DFT results

monoclinic ordered Hf0.5Zr0.5NbO4 (Pm, #6), uniaxial strain ∥ [001]: -1.5%; MACE-MPA-0 (machine-learned potential); volume: 11.4 Å3/atom
cubic ordered Cd0.25Hg0.75Se (P-43m, #215), -1.5% equibiaxial strain in (001); PET-MAD-S 1.6 (machine-learned potential); volume: 29.3 Å3/atom